Computed values

PBEsol on rescaled r2SCAN geometries gives a freestanding 1.94 nm thick membrane with (100) surface orientation, made of ruthenium aluminide (RuAl) in No. 221 (13 atomic planes, top and bottom surfaces terminated by aluminum) a DOS at E<sub>F</sub> of 0.652 states/(eV atom).